Computed values

| Crystal | Case | Method | Remark | Mg 2p3/2 BE (vs. E_vac of the adsorbate-free surface, one-point calibration to experiment) [eV] |
|---|---|---|---|---|
| bare, unpassivated (100) MgO | surface Mg atom (bonded to 5 O; 2.2 Å below the adsorbate-free surface's top heavy atom) beside the adsorbed product of the step SiMe3(NMe2) → SiMe3* + NMe2*, areal coverage of 0.71 per square nanometer | PBEsol ΔSCF on r²SCAN+rVV10 geometries | its lab check passed, but had no case like this; its calibration, in a metal, may not carry over; the product may have lower forms | 53.43 |
| NH2/NH-terminated β-Si3N4(0001) with 6.0 NH2 nm⁻² and 6.0 NH nm⁻² | Mg atom (in C5H5Mg; bonded to 2 C, and to 3 N of the surface) of the adsorbed product of the step N-H* + MgCp2 → N-Mg(C5H5)* + CpH, areal coverage of 0.67 per square nanometer | HSE06 ΔSCF on r²SCAN+rVV10 geometries | its lab check passed, but had no case like this; its calibration, in a metal, may not carry over; the product may have lower forms | 54.10 |